Simulation summary

PBE predicts that La2FeCoSi2 [P-4m2] (-1.5% biaxial strain in the (100) plane, other dimensions held) has a density of states within about 0.2 eV of the Fermi level of 0.505 states/eV per atom. PBEsol predicts that CoAg [P-3m1] has a density of states within about 0.2 eV of the Fermi level of 0.594 states/eV per atom, a mean Fermi velocity of 4.887 10⁵ m/s, a spin polarisation near the Fermi level of -47.76 % and a largest spin moment on one atom of 1.825 μB. PBE gives Al2Ga2N3As [Cm] (under uniaxial strain of +1.5% in the [001] direction) a density of states within about 0.2 eV of the Fermi level of 0.074 states/eV per atom, an energy relative to the unstrained cell of 1.622 meV/atom and a uniaxial stress, positive in tension of 2.494 GPa. PBEsol gives MoP (molybdenum phosphide) [P-6m2] (biaxially strained by -1.5% in the (0001) plane, cell otherwise fixed) a density of states within about 0.2 eV of the Fermi level of 0.355 states/eV per atom, a mean Fermi velocity of 6.721 10⁵ m/s, an energy relative to the unstrained cell of 10.65 meV/atom and a mean in-plane stress, positive in tension of -8.069 GPa. PBEsol predicts that Pd4Co2Si3 (palladium cobalt silicide) [Amm2] (non-spin-polarized) has a density of states within about 0.2 eV of the Fermi level of 0.664 states/eV per atom and an energy relative to the ferromagnetic start of 6.46 meV per Co atom. PBE predicts that PbSi4C3Ge2 [P3m1] (remark: doubtful) has a density of states within about 0.2 eV of the Fermi level of 0.210 states/eV per atom. WC predicts that GdRu2 intermetallic [Fd-3m] ((001) biaxial strain, ε = -2.4%) has a density of states within about 0.2 eV of the Fermi level of 1.075 states/eV per atom, a spin polarisation near the Fermi level of 10.37 % and a largest spin moment on one atom of 6.968 μB. PBEsol predicts that Co3Ag intermetallic [Imm2] has a density of states within about 0.2 eV of the Fermi level of 0.890 states/eV per atom, a spin polarisation near the Fermi level of -63.16 % and a largest spin moment on one atom of 1.695 μB. LDA gives Mo2WN3 (molybdenum tungsten nitride) [P-6m2] a density of states within about 0.2 eV of the Fermi level of 0.547 states/eV per atom. r²SCAN+SOC gives LuTe (lutetium telluride) [P-6m2] a density of states within about 0.2 eV of the Fermi level of 0.955 states/eV per atom and a mean Fermi velocity of 3.876 10⁵ m/s. PBEsol predicts that ordered Ge1.5Si0.5C [P3m1] (pressurized to 8 GPa) has a density of states within about 0.2 eV of the Fermi level of 0.297 states/eV per atom. PBEsol predicts that NbMoRuCo intermetallic [Pmmm] ((001) biaxial strain, ε = -2.4%) has a density of states within about 0.2 eV of the Fermi level of 1.034 states/eV per atom, a mean Fermi velocity of 4.353 10⁵ m/s and a mean in-plane stress, positive in tension of -6.987 GPa. PBEsol gives Ir2Cu intermetallic [I4/mcm] ((001) biaxial strain, ε = +1%) a density of states within about 0.2 eV of the Fermi level of 1.331 states/eV per atom, an energy relative to the unstrained cell of 2.439 meV/atom and a mean in-plane stress, positive in tension of 3.611 GPa. LDA gives SrVO2Se [P4/mmm] (on the lattice of SrNbO2Se) a density of states within about 0.2 eV of the Fermi level of 0.521 states/eV per atom. r²SCAN gives HfTi2N3 (hafnium titanium nitride) [P-3m1] a density of states within about 0.2 eV of the Fermi level of 0.335 states/eV per atom. PBE predicts that ZrCd2 [I4/mmm] (-3% biaxial strain in the (001) plane) has a density of states within about 0.2 eV of the Fermi level of 0.687 states/eV per atom, a mean Fermi velocity of 5.454 10⁵ m/s and a mean in-plane stress, positive in tension of -2.482 GPa.